Computed values

| formula | symmetry | system | theory | remark | result |
|---|---|---|---|---|---|
| tetragonal ordered Mg$_{0.2}$Zn$_{0.8}$S(100) surface | I$\bar{4}$ | 4.3 Å film | PBE0@PBE | - | ionization energy 7.55 eV |
| monoclinic Ge4 Hf4 Sc3 Si4 Zr1 | Cm | - | RPBE | doubtful: it includes the strain energy of another functional's geometry | energy of mixing from HfZrSiGe and HfScSiGe in the Pmn21 structure 0.266 meV/atom |
| trigonal platinum ditelluride (PtTe$_{2}$) | P$\bar{3}$m1 | substitutional I on the Te site, 1 in 18 | r2SCAN+D3(BJ) | - | lattice constant a 4.038 Å; lattice constant c 5.348 Å; mean distance from the doped site to its 3 nearest neighbours 2.851 Å; change in volume per atom 1.380 % |
| Cu3In2AlO6 | C2/m | - | DFT-PBE | - | volume 12.8 Å³/atom |
| monoclinic ordered Hf$_{0.5}$Ti$_{0.5}$N | C2 | neutral Hf vacancy (site 3 of 3), 36-atom cell | DFT-PBEsol | - | mean outward shift of the defect site's first shell of neighbours 0.048 Å; largest shift of a host atom 0.151 Å |
| monoclinic Pd1 S1 Se1 | P2$_{1}$/c | - | DFT-PBEsol | - | volume 19.7 Å³/atom |
| cubic Al1 Mo6 Pt1 | Pm$\bar{3}$ | neutral Mo vacancy, 32-atom cell | DFT-PBEsol | - | density of states within about 0.4 eV of the Fermi level 0.752 states/eV per atom |
| orthorhombic C1 N1 Nb2 | Imm2 | - | DFT-PBEsol | - | formation energy -0.83 eV/atom |
| hexagonal ordered Zr$_{2}$Ga$_{0.5}$Al$_{0.5}$C | P$\bar{6}$m2 | neutral antisite Al on the Ga sublattice, 32-atom cell, from the pure elements | PET-OMat-S (machine-learned potential) | - | formation energy 0.29 eV |
| LaFe4Sb12 | Im-3 | neutral Fe-on-Sb antisite, 34-atom cell | DFT-PBEsol | doubtful | net spin moment of the cell 1.326 μB; largest spin moment on one atom 2.534 μB |
| orthorhombic C3 Nb2 Si2 Ta3 | Imm2 | - | DFT-r2SCAN | - | calculated band gap 0.00 eV |
| cubic Co2 Mn1 Ti1(110) surface | Fm$\bar{3}$m | 6.0 Å film | revPBE | doubtful | net magnetic moment 1.00 μB/atom |